First-principles data

SCAN run on GeSi5N8 (Pm) (remark: doubtful: it includes the strain energy of another functional's geometry) finished: energy of formation = -1.13 eV per atom
DFT-PBE run on tetragonal BaCrSb2 (I4/mmm) finished: energy of formation = -0.40 eV per atom
DFT-PBEsol run on orthorhombic tantalum disilicide (Cmcm) finished: energy of formation = -0.35 eV per atom [expt.: TaSi2 (hexagonal, P6222): formation enthalpy -28.5 kcal/mol, or -0.412 eV/atom (298 K)]
DFT (r2SCAN) run on Ta2NbWSe8 (P-1) (remark: doubtful: it includes the strain energy of another functional's geometry) finished: energy of formation = -0.60 eV per atom
AM05 run on tetragonal Sr2HfRuO6 (I4/m) finished: energy of formation = -2.69 eV per atom
DFT-PBE run on monoclinic Sc5AlN6 (C2/m) finished: energy of formation = -1.73 eV per atom
DFT (LDA) run on YMo4N5 (P4/mmm) (remark: doubtful: it includes the strain energy of another functional's geometry) finished: energy of formation = -0.38 eV per atom
DFT (LDA) run on InI3O9 (P63) (remark: doubtful: it relaxed to a cell whose proportions differ from the given one's by over 8%) finished: energy of formation = -0.58 eV per atom